Task: estimate the B3LYP-D4/C-PCM with no outer waters result for aqueous [FeCl2(OH)(H2O)]⁻ (distorted tetrahedral, quintet).
Answer: shortest bonded Fe–Cl distance 2.337 angstrom, max. Fe-Cl bond distance 2.358 angstrom, Fe–OH bond length 1.911 angstrom and Fe–OH₂ distance 2.171 angstrom